Computed values

| formula | symmetry | case | method | remark | IP [eV] | measured |
|---|---|---|---|---|---|---|
| CsLiTeO₄(100) | I4̄ | film thickness 15.1 Å | HSE06@PBE | - | 8.12 | - |
| InGaTe₂ | Pm | sheet, 2-layer stack | HSE06 hybrid DFT | - | 5.27 | - |
| Sn₂SSe₃ | Pc | sheet, 2-layer stack | rev-vdW-DF2 | doubtful | 6.17 | - |
| InGaSSe | P3m1 | sheet, 3 layers | HSE06@PBE | doubtful | 5.82 | - |
| Li2NbBiO6 | R-3 | (11-20) surface, 10.5 Å film | r2SCAN meta-GGA | - | 7.45 | - |
| β-InSe | - | sheet, layer count 1 | PBE+D3 | - | 5.99 | - |
| vacancy-ordered double perovskite Cs₂PbCl₆(111) | - | film thickness 12.5 Å | HSE06@PBE | - | 8.00 | - |
| Hf₂SSe₃ | Pm | sheet, 2-layer stack | DFT-LDA | - | 5.86 | - |
| K2HgO2 | I4/mmm | (110) surface, 8.3 Å film | BLYP | - | 3.36 | - |
| monoclinic LiBO₂(010) | - | film thickness 6.6 Å | DFT (PBEsol) | - | 6.36 | - |
| wurtzite SnC(112̄0) | P6₃mc | hydrogen-terminated film, 3.5 Å thick | DFT-LDA | - | 5.63 | - |
| Ag₂InGaSe₄(100) | I4̄ | film thickness 12.0 Å | r2SCAN meta-GGA | - | 5.89 | - |
| YSc₂N₃(110) | I4/mmm | film thickness 9.3 Å | DFT (PBE) | - | 3.16 | - |
| chalcopyrite CuGaS₂(110) | - | film thickness 3.8 Å | revPBE | - | 5.66 | - |
| PbCdTe₂(112̄0) | R3̄m | film thickness 8.8 Å | HSE06 hybrid DFT | - | 5.05 | - |
| InGaN₂(010) | Cm | film thickness 5.0 Å | DFT-LDA | - | 5.69 | - |
| α-Ga₂O₃(101̄1) | - | film thickness 6.2 Å | DFT (PBE) | - | 7.84 | - |
| GeSb₂Se₂Te₂ | - | sheet | r2SCAN+rVV10 | doubtful | 6.05 | - |
| 2H-WSSe | P6₃mc | sheet, 3-layer stack | DFT-LDA | doubtful | 3.58 | - |
| wurtzite ZnS(112̄0) | P6₃mc | film thickness 9.5 Å | DFT (PBE) | - | 6.18 | ZnS (phase not stated): ionisation energy 7.5 eV |
| tetragonal AgInS₂(110) | - | film thickness 4.1 Å | DFT (PBEsol) | - | 6.07 | - |
| InSb(110) | - | film thickness 4.6 Å | r2SCAN meta-GGA | - | 5.01 | ionisation energy 4.77 eV (single crystal, (110) face, photoelectric threshold) |
| BiSbSTe₂ | R3m | sheet, 2-layer stack | DFT-LDA | doubtful | 4.69 | - |
| WZ InP(112̄0) | - | film thickness 8.3 Å | DFT (PBEsol) | - | 5.40 | InP (phase not stated): ionisation energy 5.69 eV (photothreshold) |